DFT results

Sr2TiTaO6 (#123), Bi substitutional on Sr, 12.5% Bi doping; r²SCAN; density of states within about 0.4 eV of the Fermi level 0.259 states/eV per atom
CuPt-ordered InP0.5As0.5(11-20) surface (#160), film 6.4 angstroms in thickness; PBE; mean distance to the nearest neighbour 2.586 Å; distance between the film's outermost nuclei 4.894 Å; shortest distance between two atoms 2.539 Å
Co2Ag (#164); AM05; density of states within about 0.4 eV of the Fermi level 0.887 states/eV per atom; spin polarisation near the Fermi level -62.90 %; largest spin moment on one atom 1.712 μB
GeSc2Se2Te2(010) surface (#44), film 11.4 angstroms in thickness; PBEsol; surface energy 0.3 J/m2